DFT results

Calculations on polar orthorhombic (Pca21) HfO2 with Mg on 6.25% of the cation sites and compensating vacancies on 3.12% of the O sites (clamped to the polar phase's (001) plane at -2% biaxial strain, in its own lowest orientation, one quasi-random Hf30Mg2O62 cell) with DFT-LDA (remark: not checked against measurements) yield a film energy relative to the polar orthorhombic phase (Pca2_1) film of -25.9 meV per formula unit.
Calculations on Ti-substituted Pbca Hf<sub>0.5</sub>Zr<sub>0.5</sub>O<sub>2</sub> (antipolar orthorhombic), Ti/(all cations) = 12.5% (epitaxially strained to the (111) plane of the polar phase at -2% biaxial strain, in its own lowest-energy orientation, single Hf<sub>14</sub>Zr<sub>14</sub>Ti<sub>4</sub>O<sub>64</sub> SQS) with r2SCAN meta-GGA (remark: not checked against measurements) yield a film energy relative to the polar orthorhombic phase (Pca2_1) film of -14.5 meV per formula unit.
With r2SCAN+rVV10, we obtain for vacancy-compensated Sc-doped HfO<sub>2</sub> in the antipolar Pbca structure, 6.25% Sc on cation sites, 1.56% V_O on O sites (epitaxially strained to the (001) plane of the polar phase at +3% biaxial strain, in its own lowest-energy orientation, single Hf<sub>30</sub>Sc<sub>2</sub>O<sub>63</sub> SQS) (remark: not checked against measurements) a film energy relative to the polar orthorhombic phase (Pca2_1) film of -32.3 meV per formula unit.
With DFT (PBEsol), we obtain for polar orthorhombic (Pca21) HfO<sub>2</sub> with Y on 6.25% of the cation sites and Ta on 6.25% of the cation sites (epitaxially strained to the (001) plane of the polar phase at 0% biaxial strain, in its own lowest-energy orientation, single Hf<sub>28</sub>Y<sub>2</sub>Ta<sub>2</sub>O<sub>64</sub> SQS) (remark: not checked against measurements) a film energy relative to the polar orthorhombic phase (Pca2_1) film of 0.0 meV per formula unit.
With r2SCAN+rVV10, we obtain for Ca-doped monoclinic HfO<sub>2</sub> (P21/c) with Ca on 6.25% of cation sites and charge-compensating vacancies on 3.12% of O sites (epitaxially strained to the (111) plane of the polar phase at +2% biaxial strain, in its own lowest-energy orientation, single Hf<sub>30</sub>Ca<sub>2</sub>O<sub>62</sub> SQS) (remark: not checked against measurements) a film energy relative to the polar orthorhombic phase (Pca2_1) film of 4.3 meV per formula unit.
With r2SCAN meta-GGA, we obtain for Al,Ta:Hf<sub>0.5</sub>Zr<sub>0.5</sub>O<sub>2</sub>, orthorhombic Pbcn, 6.25% Al + 6.25% Ta on cation sites (epitaxially strained to the (001) plane of the polar phase at -2% biaxial strain, in its own lowest-energy orientation, single Hf<sub>14</sub>Zr<sub>14</sub>Al<sub>2</sub>Ta<sub>2</sub>O<sub>64</sub> SQS) (remark: not checked against measurements) a film energy relative to the polar orthorhombic phase (Pca2_1) film of -24.3 meV per formula unit.
Calculations on polar orthorhombic ZrO<sub>2</sub> with Sn substituting for 6.25% of the cations (epitaxially strained to the (001) plane of the polar phase at 0% biaxial strain, in its own lowest-energy orientation, single Zr<sub>30</sub>Sn<sub>2</sub>O<sub>64</sub> SQS) with DFT-LDA (remark: not checked against measurements) yield a film energy relative to the polar orthorhombic phase (Pca2_1) film of 0.0 meV per formula unit.
Calculations on P42/nmc tetragonal Hf<sub>0.5</sub>Zr<sub>0.5</sub>O<sub>2</sub> containing 6.25% tin on the metal sites (epitaxially strained to the (111) plane of the polar phase at +2% biaxial strain, in its own lowest-energy orientation, single Hf<sub>15</sub>Zr<sub>15</sub>Sn<sub>2</sub>O<sub>64</sub> SQS) with DFT (PBEsol) (remark: the same calculation in r2SCAN+rVV10 missed its lab check; the tetragonal cell is distorted, and is tetragonal only on average) yield a film energy relative to the polar orthorhombic phase (Pca2_1) film of 23.1 meV per formula unit.
With DFT-LDA, we obtain for monoclinic (P21/c) ZrO2 with La on 6.25% of the cation sites and compensating vacancies on 1.56% of the O sites (clamped to the polar phase's (111) plane at +1% biaxial strain, in its own lowest orientation, one quasi-random Zr30La2O63 cell) (remark: not checked against measurements) a film energy relative to the polar orthorhombic phase (Pca2_1) film of 28.2 meV per formula unit.
With HSE06 on r2SCAN+rVV10 geometries, we obtain for antipolar orthorhombic (Pbca) Hf0.5Zr0.5O2 (clamped to the polar phase's (011) plane at +1% biaxial strain, in its own lowest orientation, one quasi-random Hf16Zr16O64 cell) (remark: not checked against measurements) a film energy relative to the polar orthorhombic phase (Pca2_1) film of -4.5 meV per formula unit.
With r2SCAN meta-GGA, we obtain for P42/nmc tetragonal ZrO<sub>2</sub>, Al on 12.5% of cation sites, compensating O vacancies on 3.12% of O sites (epitaxially strained to the (111) plane of the polar phase at 0% biaxial strain, in its own lowest-energy orientation, single Zr<sub>28</sub>Al<sub>4</sub>O<sub>62</sub> SQS) (remark: the same calculation in r2SCAN+rVV10 missed its lab check; the polar phase is strongly distorted; the tetragonal cell is distorted, and is tetragonal only on average) a film energy relative to the polar orthorhombic phase (Pca2_1) film of -28.0 meV per formula unit.
Calculations on polar orthorhombic (Pca21) ZrO2 with Ga on 6.25% of the cation sites and compensating vacancies on 1.56% of the O sites (clamped to the polar phase's (001) plane at -3% biaxial strain, in its own lowest orientation, one quasi-random Zr30Ga2O63 cell) with r2SCAN meta-GGA (remark: not checked against measurements) yield a film energy relative to the polar orthorhombic phase (Pca2_1) film of -53.9 meV per formula unit.
Calculations on Be-doped monoclinic ZrO<sub>2</sub> (P21/c) with Be on 3.12% of cation sites and charge-compensating vacancies on 1.56% of O sites (epitaxially strained to the (001) plane of the polar phase at +2% biaxial strain, in its own lowest-energy orientation, single Zr<sub>31</sub>BeO<sub>63</sub> SQS) with r2SCAN+rVV10 (remark: not checked against measurements) yield a film energy relative to the polar orthorhombic phase (Pca2_1) film of -71.2 meV per formula unit.
Calculations on antipolar orthorhombic (Pbca) Hf0.5Zr0.5O2 with Ca on 6.25% of the cation sites and compensating vacancies on 3.12% of the O sites (clamped to the polar phase's (111) plane at 0% biaxial strain, in its own lowest orientation, one quasi-random Hf15Zr15Ca2O62 cell) with DFT-LDA (remark: not checked against measurements) yield a film energy relative to the polar orthorhombic phase (Pca2_1) film of -15.8 meV per formula unit.
Calculations on Er-doped monoclinic ZrO<sub>2</sub> (P21/c) with Er on 6.25% of cation sites and charge-compensating vacancies on 1.56% of O sites (epitaxially strained to the (001) plane of the polar phase at 0% biaxial strain, in its own lowest-energy orientation, single Zr<sub>30</sub>Er<sub>2</sub>O<sub>63</sub> SQS) with HSE06 on r2SCAN+rVV10 geometries (remark: not checked against measurements) yield a film energy relative to the polar orthorhombic phase (Pca2_1) film of -44.6 meV per formula unit.
Calculations on tetragonal (P42/nmc) HfO2 with Er on 6.25% of the cation sites and compensating vacancies on 1.56% of the O sites (clamped to the polar phase's (111) plane at +2% biaxial strain, in its own lowest orientation, one quasi-random Hf30Er2O63 cell) with r2SCAN meta-GGA (remark: the same calculation in r2SCAN+rVV10 missed its lab check; the tetragonal cell is distorted, and is tetragonal only on average) yield a film energy relative to the polar orthorhombic phase (Pca2_1) film of 14.0 meV per formula unit.